Calculated properties

Crystal & System & Theory & Remark & Result \\
\hline
hydroxylated ($\bar{1}$11) surface of monoclinic HfO$_2$ with 2.3 terminal and 2.3 bridging OH groups per nm² & surface Hf atom (bonded to 6 O, and to N of the adsorbate; 1.8 Å below the adsorbate-free surface's top heavy atom; one of 2 alike) beside the adsorbed product of the step O-Hf(NMe2)3* + H2O → O-Hf(NMe2)2(OH)* + HNMe2 (earlier: Hf(NMe2)4 binds at O-H and loses NMe2 as HNMe2), adsorbed at an areal density of 0.76/nm² & r2SCAN ΔSCF on r2SCAN+rVV10 geometries & its lab check passed, but had no case like this; the product may have lower forms; less sure for a transition metal in a compound & core-level Hf 4f7/2 binding-energy shift (relative to the substrate's own line) 0.01 eV; initial-state part of the Hf 4f7/2 shift (relative to the substrate's own line) 0.02 eV; final-state (screening) part of the Hf 4f7/2 shift (relative to the substrate's own line) -0.01 eV \\
OH/H$_2$O-terminated AlN(0001) (3:1, one adsorbate on each top Al atom) & Hf atom (in Cl3Hf; bonded to 3 Cl, and to 3 O of the surface) of reacted HfCl4 (split into Cl3Hf (on O) and Cl (with no bond to the surface)), adsorbed at an areal density of 1.00/nm² & HSE06 ΔSCF on r2SCAN+rVV10 geometries & not checked against measurements; the slab has an unscreened polarization field; the surface is metastable, as it has a lower form; other products may be lower; less sure for a transition metal in a compound & core-level Hf 4f7/2 binding-energy shift (relative to Hf bonded to 4 Cl in gaseous HfCl4) -2.30 eV \\
amorphous SiO$_2$ with 4.1 OH groups/nm² & Hf atom (in ClHHfO; bonded to O and Cl, and to 3 O of the surface) of the adsorbed product of the step (O)2HfCl2* + H2O → (O)2HfCl(OH)* + HCl (earlier: HfCl4 binds at O-H and loses Cl as HCl, then the grafted group loses Cl as HCl to another O-H), adsorbed at an areal density of 0.69/nm² & HSE06 ΔSCF on r2SCAN+rVV10 geometries & not checked against measurements; one small patch, and a learned potential made the glass; the surface is metastable, as it has a lower form; the product may have lower forms; less sure for a transition metal in a compound & core-level Hf 4f7/2 binding-energy shift (relative to Hf bonded to 4 Cl in gaseous HfCl4) -1.18 eV \\
bare TiO$_2$ anatase (101) surface & Hf atom (in C6H18HfN3; bonded to 3 N, and to 3 O of the surface) of the adsorbed product of the step Hf(NMe2)4 → Hf(NMe2)3* + NMe2*, adsorbed at an areal density of 0.86/nm² & PBEsol ΔSCF on r2SCAN+rVV10 geometries & not checked against measurements; the product may have lower forms; less sure for a transition metal in a compound & core-level Hf 4f7/2 binding-energy shift (relative to Hf bonded to 4 N in gaseous Hf(NMe2)4) 1.47 eV \\